Simulation summary

bulk ZnTe (F-43m) in which 1.56% of the tellurium sites are occupied by antimony (impurity density 2.8×10²⁰ cm⁻³), uncharged dopants in a regular array, lattice held at its r2SCAN+rVV10 size and shape before doping, -43m symmetry at the dopant by r2SCAN (remark: not checked against measurements) → average distance from Sb to its nearest neighbors 2.563 Å, displacement Δr of Sb relative to the host lattice site 0.00 Å, average first-shell distance around the replaced atom in the undoped lattice 2.633 Å
α-Ga2O3 (R-3c) with Sb/(Sb+Ga) = 6.25% (2.6×10²¹ cm⁻³), periodic array of neutral dopants, at the undoped r2SCAN lattice, site symmetry 3 by r2SCAN (remark: not checked against measurements) → average distance from Sb to its nearest neighbors 2.198 Å, distance from Sb to its closest neighboring atom 2.143 Å, longest Sb nearest-neighbor bond length 2.254 Å, displacement Δr of Sb relative to the host lattice site 0.21 Å, average first-shell distance around the replaced atom in the undoped lattice 1.999 Å